r2SCAN+U predicts that TlFeF$_{6}$ (P-31c) has a largest atomic moment of 4.09 μB, a magnetisation of 0.00 T and a lead of parallel spins over the best other order of -7.3 meV per magnetic atom.